Relaxed structures from a DFT study of acetic acid adsorbed on α-quartz SiO2(10-10) with 7.6 vicinal silanols per nm²

They can include metastable forms and reference structures, such as a clean host or a free molecule. Learned potentials proposed many of the starting structures, and made any amorphous part.

A slab (C2H24O72Si30), relaxed in r2SCAN+rVV10 with the first 50 atoms held:
128
Lattice="11.1211 0 0 0.9374 11.7659 0 0 0 30" pbc="T T F"
O 2.27 1.44 5
O 9.13 3.794 5
O 4.869 6.147 5
O 11.729 8.5 5
O 7.468 10.853 5
H 1.326 1.627 5.058
H 8.186 3.98 5.058
H 3.925 6.333 5.058
H 10.785 8.686 5.058
H 6.524 11.04 5.058
H 9.507 0.821 5.15
H 5.245 3.174 5.15
H 0.985 5.527 5.15
H 7.845 7.88 5.15
H 3.584 10.234 5.15
O 10.154 1.363 5.607
O 5.894 3.716 5.607
O 1.633 6.069 5.607
O 8.493 8.422 5.607
O 4.232 10.776 5.607
Si 2.844 0.477 6.166
Si 9.704 2.83 6.166
Si 5.443 5.183 6.166
Si 1.182 7.536 6.166
Si 8.042 9.889 6.166
O 4.239 1.069 6.729
O 11.099 3.422 6.729
O 6.838 5.776 6.729
O 2.577 8.129 6.729
O 9.437 10.482 6.729
O 1.736 0.404 7.335
O 8.596 2.757 7.335
O 4.335 5.111 7.335
O 11.195 7.464 7.335
O 6.935 9.817 7.335
O 6.589 1.14 7.897
O 2.328 3.493 7.897
O 9.188 5.846 7.897
O 4.928 8.199 7.897
O 11.788 10.553 7.897
Si 5.005 1.33 8.123
Si 0.744 3.684 8.123
Si 7.604 6.037 8.123
Si 3.343 8.39 8.123
Si 10.203 10.743 8.123
Si 8.002 1.723 8.425
Si 3.741 4.076 8.425
Si 10.601 6.429 8.425
Si 6.34 8.782 8.425
Si 2.079 11.135 8.425
O 9.008 0.484 8.649
O 0.484 5.19 8.65
O 4.744 2.835 8.652
O 7.34 7.54 8.655
O 3.083 9.896 8.652
O 4.437 0.28 9.217
O 0.21 2.639 9.233
O 7.067 4.986 9.223
O 2.806 7.346 9.227
O 9.61 9.687 9.189
O 0.934 0.152 9.82
O 7.81 2.5 9.821
O 3.565 4.872 9.818
O 10.379 7.213 9.813
O 6.124 9.562 9.818
Si 0.675 1.638 10.41
Si 7.532 3.984 10.394
Si 3.22 6.337 10.412
Si 10.01 8.681 10.379
Si 5.798 11.034 10.399
O 2.06 2.177 11.058
O 8.894 4.533 11.077
O 11.317 9.27 11.115
O 7.126 11.613 11.107
O 4.526 6.907 11.19
O 1.942 6.215 11.389
O 8.746 8.55 11.375
O 4.566 10.904 11.438
O 10.632 1.584 11.519
O 6.323 3.897 11.456
O 9.564 11.726 12.05
O 2.569 9.298 12.216
O 4.378 2.317 12.324
Si 7.075 0.184 12.408
Si 2.785 2.56 12.444
O 11.192 4.643 12.419
Si 9.602 4.887 12.487
O 6.86 7.047 12.472
Si 0.999 9.578 12.472
Si 10.01 0.597 12.644
Si 5.267 7.253 12.586
Si 3.978 9.982 12.63
Si 5.826 2.949 12.667
Si 1.528 5.308 12.666
Si 8.346 7.667 12.674
O 2.603 4.116 12.821
O 9.376 6.44 12.837
O 6.841 1.713 12.881
O 11.955 11.123 12.899
O 5.009 8.799 12.992
O 2.13 1.635 13.616
O 7.609 10.969 13.648
O 9.001 3.948 13.682
O 11.621 8.595 13.68
O 4.741 6.26 13.773
H 3.328 11.762 13.78
H 8.072 4.057 13.938
O 9.775 1.349 14.039
H 9.523 2.29 14.004
O 5.921 3.798 14.045
O 1.701 6.188 14.013
H 3.799 6.286 14.014
H 1.261 7.064 14.017
O 8.585 8.547 14.008
H 10.69 8.639 13.959
H 8.215 9.459 13.983
O 3.794 10.905 13.959
H 5.474 4.671 14.052
H 7.033 11.324 14.351
H 2.5 1.807 14.514
H 4.95 11.505 14.951
O 4.829 0.076 15.427
O 3.605 1.916 15.819
C 4.65 1.307 15.934
H 6.714 1.792 15.965
C 5.859 1.811 16.644
H 5.688 2.823 16.994
H 6.09 1.147 17.479

A slab (C2H24O72Si30), relaxed in r2SCAN+rVV10 with the first 50 atoms held:
128
Lattice="11.1211 0 0 0.9374 11.7659 0 0 0 30" pbc="T T F"
O 2.27 1.44 5
O 9.13 3.794 5
O 4.869 6.147 5
O 11.729 8.5 5
O 7.468 10.853 5
H 1.326 1.627 5.058
H 8.186 3.98 5.058
H 3.925 6.333 5.058
H 10.785 8.686 5.058
H 6.524 11.04 5.058
H 9.507 0.821 5.15
H 5.245 3.174 5.15
H 0.985 5.527 5.15
H 7.845 7.88 5.15
H 3.584 10.234 5.15
O 10.154 1.363 5.607
O 5.894 3.716 5.607
O 1.633 6.069 5.607
O 8.493 8.422 5.607
O 4.232 10.776 5.607
Si 2.844 0.477 6.166
Si 9.704 2.83 6.166
Si 5.443 5.183 6.166
Si 1.182 7.536 6.166
Si 8.042 9.889 6.166
O 4.239 1.069 6.729
O 11.099 3.422 6.729
O 6.838 5.776 6.729
O 2.577 8.129 6.729
O 9.437 10.482 6.729
O 1.736 0.404 7.335
O 8.596 2.757 7.335
O 4.335 5.111 7.335
O 11.195 7.464 7.335
O 6.935 9.817 7.335
O 6.589 1.14 7.897
O 2.328 3.493 7.897
O 9.188 5.846 7.897
O 4.928 8.199 7.897
O 11.788 10.553 7.897
Si 5.005 1.33 8.123
Si 0.744 3.684 8.123
Si 7.604 6.037 8.123
Si 3.343 8.39 8.123
Si 10.203 10.743 8.123
Si 8.002 1.723 8.425
Si 3.741 4.076 8.425
Si 10.601 6.429 8.425
Si 6.34 8.782 8.425
Si 2.079 11.135 8.425
O 9.008 0.484 8.649
O 0.484 5.19 8.65
O 4.745 2.835 8.652
O 7.34 7.54 8.655
O 3.083 9.896 8.652
O 4.438 0.281 9.218
O 0.21 2.639 9.233
O 7.067 4.986 9.223
O 2.807 7.346 9.227
O 9.609 9.687 9.189
O 0.934 0.153 9.82
O 7.81 2.5 9.821
O 3.565 4.872 9.818
O 10.379 7.213 9.812
O 6.124 9.562 9.818
Si 0.676 1.638 10.41
Si 7.533 3.984 10.395
Si 3.22 6.337 10.413
Si 10.008 8.681 10.379
Si 5.797 11.034 10.4
O 2.062 2.178 11.056
O 8.895 4.532 11.076
O 11.314 9.27 11.116
O 7.125 11.611 11.111
O 4.526 6.906 11.191
O 1.941 6.215 11.389
O 8.744 8.549 11.374
O 4.564 10.903 11.437
O 10.636 1.585 11.521
O 6.324 3.898 11.457
O 9.565 11.729 12.048
O 2.567 9.297 12.215
O 4.379 2.317 12.324
Si 7.076 0.185 12.41
Si 2.785 2.56 12.443
O 11.192 4.643 12.42
Si 9.602 4.886 12.487
O 6.859 7.048 12.475
Si 0.997 9.578 12.473
Si 10.011 0.597 12.644
Si 5.266 7.253 12.588
Si 3.976 9.982 12.629
Si 5.826 2.95 12.668
Si 1.528 5.308 12.666
Si 8.346 7.667 12.675
O 2.603 4.116 12.821
O 9.375 6.439 12.837
O 6.84 1.713 12.882
O 11.953 11.122 12.901
O 5.007 8.8 12.993
O 2.129 1.634 13.614
O 9.001 3.948 13.682
O 11.62 8.595 13.681
O 7.616 10.97 13.651
O 4.74 6.261 13.775
H 3.326 11.763 13.778
H 8.072 4.058 13.94
O 9.775 1.349 14.04
H 9.521 2.29 14.005
O 5.921 3.8 14.045
O 1.702 6.188 14.013
H 3.798 6.286 14.016
H 1.261 7.063 14.017
O 8.588 8.547 14.008
H 10.689 8.637 13.96
H 8.22 9.46 13.984
O 3.789 10.905 13.958
H 5.473 4.672 14.053
H 7.032 11.319 14.351
H 2.497 1.806 14.513
H 4.945 11.496 14.947
O 4.826 0.068 15.42
O 3.608 1.911 15.816
C 4.653 1.3 15.924
H 6.728 1.744 15.958
C 5.867 1.802 16.627
H 5.713 2.826 16.946
H 6.077 1.16 17.484

A slab (C2H24O72Si30), relaxed in r2SCAN+rVV10 with the first 50 atoms held:
128
Lattice="11.1211 0 0 0.9374 11.7659 0 0 0 30" pbc="T T F"
O 2.27 1.44 5
O 9.13 3.794 5
O 4.869 6.147 5
O 11.729 8.5 5
O 7.468 10.853 5
H 1.326 1.627 5.058
H 8.186 3.98 5.058
H 3.925 6.333 5.058
H 10.785 8.686 5.058
H 6.524 11.04 5.058
H 9.507 0.821 5.15
H 5.245 3.174 5.15
H 0.985 5.527 5.15
H 7.845 7.88 5.15
H 3.584 10.234 5.15
O 10.154 1.363 5.607
O 5.894 3.716 5.607
O 1.633 6.069 5.607
O 8.493 8.422 5.607
O 4.232 10.776 5.607
Si 2.844 0.477 6.166
Si 9.704 2.83 6.166
Si 5.443 5.183 6.166
Si 1.182 7.536 6.166
Si 8.042 9.889 6.166
O 4.239 1.069 6.729
O 11.099 3.422 6.729
O 6.838 5.776 6.729
O 2.577 8.129 6.729
O 9.437 10.482 6.729
O 1.736 0.404 7.335
O 8.596 2.757 7.335
O 4.335 5.111 7.335
O 11.195 7.464 7.335
O 6.935 9.817 7.335
O 6.589 1.14 7.897
O 2.328 3.493 7.897
O 9.188 5.846 7.897
O 4.928 8.199 7.897
O 11.788 10.553 7.897
Si 5.005 1.33 8.123
Si 0.744 3.684 8.123
Si 7.604 6.037 8.123
Si 3.343 8.39 8.123
Si 10.203 10.743 8.123
Si 8.002 1.723 8.425
Si 3.741 4.076 8.425
Si 10.601 6.429 8.425
Si 6.34 8.782 8.425
Si 2.079 11.135 8.425
O 4.744 2.836 8.65
O 9.008 0.483 8.653
O 0.481 5.188 8.653
O 7.343 7.542 8.652
O 3.082 9.895 8.651
O 4.463 0.288 9.237
O 0.212 2.636 9.225
O 7.053 4.992 9.224
O 2.791 7.341 9.216
O 9.612 9.688 9.193
O 0.956 0.153 9.82
O 7.808 2.511 9.816
O 3.537 4.862 9.817
O 10.385 7.211 9.815
O 6.125 9.563 9.819
Si 0.648 1.629 10.4
Si 7.464 3.977 10.407
Si 3.194 6.331 10.402
Si 10.021 8.68 10.381
Si 5.832 11.038 10.417
O 1.984 2.175 11.139
O 11.335 9.284 11.096
O 7.191 11.583 11.108
O 8.786 4.545 11.154
O 4.507 6.891 11.167
O 10.528 1.544 11.42
O 6.204 3.85 11.406
O 1.914 6.214 11.38
O 8.773 8.545 11.392
O 4.612 10.935 11.472
O 2.614 9.293 12.169
O 9.55 11.713 12.291
O 4.306 2.3 12.431
O 11.138 4.654 12.408
O 6.855 7.009 12.405
Si 1.055 9.596 12.431
Si 7.025 0.185 12.479
Si 2.725 2.569 12.516
Si 9.547 4.897 12.534
Si 5.267 7.241 12.548
Si 10.049 0.599 12.643
Si 4.014 9.988 12.645
Si 5.775 2.947 12.687
Si 1.471 5.33 12.66
Si 8.312 7.671 12.68
O 6.831 1.743 12.85
O 0.913 11.153 12.836
O 2.53 4.128 12.857
O 9.345 6.45 12.908
O 5.04 8.783 12.953
O 9.01 3.93 13.739
O 4.739 6.261 13.749
O 11.651 8.652 13.663
O 7.426 11.024 13.699
O 2.112 1.682 13.764
H 1.151 1.724 13.92
H 10.726 8.728 13.943
H 3.494 11.724 13.942
O 10.163 1.463 14.008
H 9.721 2.338 14.014
O 5.942 3.842 14.024
H 8.072 3.971 13.987
H 5.503 4.718 14.026
O 1.627 6.214 14.004
H 3.801 6.297 13.995
H 1.214 7.103 13.995
O 8.445 8.579 14.006
H 8.032 9.473 13.985
O 3.815 10.807 14.014
H 6.877 11.512 14.371
O 5.002 0.771 15.214
H 2.962 1.651 15.676
C 4.274 0.395 16.117
O 3.133 1.016 16.396
H 4.958 10.128 16.512
H 6.532 10.763 17.024
C 5.467 10.975 16.98
H 5.051 11.112 17.976

A slab (C2H24O72Si30), relaxed in r2SCAN+rVV10 with the first 50 atoms held:
128
Lattice="11.1211 0 0 0.9374 11.7659 0 0 0 30" pbc="T T F"
O 2.27 1.44 5
O 9.13 3.794 5
O 4.869 6.147 5
O 11.729 8.5 5
O 7.468 10.853 5
H 1.326 1.627 5.058
H 8.186 3.98 5.058
H 3.925 6.333 5.058
H 10.785 8.686 5.058
H 6.524 11.04 5.058
H 9.507 0.821 5.15
H 5.245 3.174 5.15
H 0.985 5.527 5.15
H 7.845 7.88 5.15
H 3.584 10.234 5.15
O 10.154 1.363 5.607
O 5.894 3.716 5.607
O 1.633 6.069 5.607
O 8.493 8.422 5.607
O 4.232 10.776 5.607
Si 2.844 0.477 6.166
Si 9.704 2.83 6.166
Si 5.443 5.183 6.166
Si 1.182 7.536 6.166
Si 8.042 9.889 6.166
O 4.239 1.069 6.729
O 11.099 3.422 6.729
O 6.838 5.776 6.729
O 2.577 8.129 6.729
O 9.437 10.482 6.729
O 1.736 0.404 7.335
O 8.596 2.757 7.335
O 4.335 5.111 7.335
O 11.195 7.464 7.335
O 6.935 9.817 7.335
O 6.589 1.14 7.897
O 2.328 3.493 7.897
O 9.188 5.846 7.897
O 4.928 8.199 7.897
O 11.788 10.553 7.897
Si 5.005 1.33 8.123
Si 0.744 3.684 8.123
Si 7.604 6.037 8.123
Si 3.343 8.39 8.123
Si 10.203 10.743 8.123
Si 8.002 1.723 8.425
Si 3.741 4.076 8.425
Si 10.601 6.429 8.425
Si 6.34 8.782 8.425
Si 2.079 11.135 8.425
O 9.007 0.483 8.652
O 4.744 2.836 8.651
O 0.482 5.189 8.653
O 7.343 7.542 8.652
O 3.082 9.895 8.652
O 4.452 0.284 9.226
O 11.32 2.633 9.216
O 7.051 4.992 9.223
O 2.791 7.343 9.22
O 9.622 9.689 9.199
O 0.953 0.153 9.82
O 7.809 2.51 9.816
O 3.548 4.867 9.817
O 10.392 7.212 9.816
O 6.128 9.563 9.819
Si 0.649 1.633 10.395
Si 7.465 3.976 10.405
Si 3.198 6.332 10.406
Si 10.03 8.68 10.387
Si 5.833 11.041 10.406
O 1.996 2.203 11.095
O 11.345 9.276 11.113
O 7.19 11.606 11.082
O 8.786 4.548 11.15
O 4.505 6.907 11.172
O 10.544 1.546 11.432
O 6.207 3.845 11.407
O 1.924 6.2 11.388
O 8.775 8.545 11.389
O 4.614 10.932 11.463
O 2.613 9.329 12.232
O 9.534 11.731 12.285
O 4.301 2.292 12.422
O 11.133 4.654 12.409
O 6.853 7.019 12.412
Si 7.006 0.186 12.47
Si 2.716 2.554 12.498
Si 9.543 4.898 12.533
Si 1.041 9.604 12.46
Si 5.265 7.246 12.557
Si 10.034 0.612 12.652
Si 5.765 2.946 12.685
Si 1.47 5.317 12.668
Si 8.316 7.675 12.679
Si 4.034 10.002 12.653
O 6.808 1.734 12.875
O 2.512 4.104 12.877
O 9.344 6.452 12.905
O 12.004 11.155 12.866
O 5.039 8.788 12.974
O 7.365 10.983 13.634
O 2.105 1.605 13.689
O 8.996 3.937 13.737
O 4.732 6.262 13.75
O 11.639 8.649 13.683
H 2.611 0.031 13.914
H 1.171 1.704 13.937
O 10.128 1.472 14.019
H 9.691 2.348 14.024
O 5.921 3.839 14.024
H 8.058 3.985 13.988
H 5.478 4.713 14.029
O 1.627 6.208 14.008
H 3.795 6.303 14.001
H 1.209 7.094 14.001
O 8.461 8.586 14.002
H 10.712 8.717 13.959
H 8.041 9.477 13.963
O 3.9 10.879 14.01
H 6.964 11.412 14.439
H 4.538 10.876 15.573
O 5.582 0.372 15.797
O 4.704 11.043 16.538
C 4.83 0.041 16.702
C 5.018 0.483 18.117
H 5.988 0.953 18.236
H 4.231 1.198 18.368
H 5.846 11.402 18.793
